MgCdZn2Te4 (I-42m) was studied in r2SCAN+rVV10, where its equilibrium crystal shape (ECS) elongation equals 1, its equilibrium crystal shape (ECS) flatness equals 1.025, its area fraction of the dominant facet family in the Wulff shape equals 63 %, its Wulff-averaged surface energy equals 0.42 J m-2, its E_f of a 5 nm nanoparticle equals -0.531 eV per atom and its degree of sphericity of the equilibrium crystal habit equals 0.91. Tm4N3S (R-3m) was studied in HSE (remark: 4f moments left out), where its magnetization M equals 0.0 μB/atom. Within r²SCAN, La4C (Pm-3m) (NSP calculation) is found to have a calculated bandgap energy of 0.0 eV. Within HSEsol, Ag16ZnBe7Si8Te32 (I-4) is found to have a calculated SOC-corrected band gap of 1.50 eV, a density of 5.85 g/cc and a formation energy with respect to competing phases of -3 meV/atom. Mg2Pd5Te (Pbam) was studied in r²SCAN, where its shear modulus of elasticity equals 29 GPa and its Young's modulus (Y) equals 81 GPa. the (201) CuSn2Sb3 surface (R3m) was studied in r²SCAN, where its r2SCAN molecular adsorption energy of H2O equals -0.25 eV. Within r²SCAN, KNaPrNbO5 (P4/nmm) is found to have a volume per atom of 15 Å^3/atom. the (221) L12 CrPt3 surface (Pm-3m) was studied in r²SCAN, where its surface formation energy equals 2.1 J m-2. Lu7Y8CuO16(O2)8 (P1) was studied in r²SCAN, where its magnetization M equals 0.0 μB/atom. the (101) Cu16MgZn7Ge8S32 surface (P-42m) was studied in r²SCAN, where its surface formation energy equals 0.6 J m-2. The (31-3) surface of CaZn3O4 (Cm) was studied in r²SCAN, where its surface formation energy equals 0.8 J m-2. Within r2SCAN, against HSE06's band edges, O vacancy in Rb5NdO4 (Pmmn) (remark: 4f levels left out) is found to have an EC − ED of the O vacancy of 0.70 eV and an ionization energy of the deepest defect level, measured from the nearer band edge of 0.70 eV. Within r2SCAN+rVV10, Tl2BeGeTe4 (I-42m) is found to have a ΔHf of -0.3 eV per atom. Ba7HgAl16O32 (P1) was studied in r²SCAN, where its calculated bandgap energy equals 2.9 eV. MnPt4Cu3 (R-3m) was studied in r²SCAN, where its bulk modulus B0 equals 207 GPa. Within r²SCAN, YBi3O6 (R-3) is found to have a total (electronic + ionic) dielectric constant of 36.